formula  space group  theory  result
Mo15S19  P63/m  r²SCAN  Mo-4d N(E_F) per eV per Mo atom 0.80; S-3p N(E_F) per eV per S atom 0.27
Y2Pt9Ga  P4/mmm  r²SCAN  heat of formation -0.85 eV per atom
Cs2AsBr5  #107  r²SCAN+rVV10  CBM effective mass 0.81 m_0
Ga5Cu3Ca  #63  r²SCAN  mean Bader effective charge Q_B of Ca 1.45 e; mean Bader effective charge Q_B of Cu -0.49 e; mean Bader effective charge Q_B of Ga 0.00 e
MoLa2C2  #136  r²SCAN  ⟨ε_2^inter⟩ (800–2500 nm) 31
Sn3Se2S  #164  HSE06  theoretical band-gap energy 0.00 eV
Au3BaCsH6  #146  r²SCAN+SOC  hole-band spin splitting 160 meV; conduction band spin-splitting energy 20 meV; linear spin-splitting coefficient of the conduction band 0.27 eV Å
SrBiCuS3  Pnma  r²SCAN  avg. Bader vol. (Sr) 18.4 Å³; avg. Bader vol. (Bi) 22.4 Å³; avg. Bader vol. (Cu) 13.9 Å³; avg. Bader vol. (S) 26.7 Å³
OsK4O5  #5  HSE06  theoretical minimum direct energy gap 2.58 eV
CoYF6  #5  r²SCAN+U  maximum integrated spin magnetization within an atomic sphere 3.17 μ_B
AlPd3Y2Si4  #115  r²SCAN  ⟨ε_2^inter⟩ (800–2500 nm) 26
VCoRhGa  F-43m  r²SCAN  bulk elastic modulus 213 GPa
Co2CaSi  #166  r²SCAN+SOC  orbital moment of Ca for c-axis magnetisation 0.000 μ_B; orbital moment of Co for c-axis magnetisation 0.048 μ_B; local orbital moment on Ca for spin quantisation along the a axis -0.003 μ_B; local orbital moment on Co for spin quantisation along the a axis 0.057 μ_B
brownmillerite Co2Ca2O5  #57  r²SCAN+U  avg. Bader vol. (Ca) 11.4 Å³; avg. Bader vol. (Co) 8.8 Å³; avg. Bader vol. (O) 13.3 Å³
LiK2BP2O8  #14  r²SCAN  absolute value of eQV_zz/h at the boron nucleus 0.153 MHz; highest nuclear quadrupole resonance frequency of boron 0.085 MHz
CoMnHf  #74  r²SCAN  shear elastic modulus 80.3 GPa; E-modulus 202 GPa; negative ratio of transverse to axial strain 0.26; calculated density 11 g/cm^3; bulk modulus −V(∂P/∂V) 137 GPa; elastic anisotropy (universal index) 0.60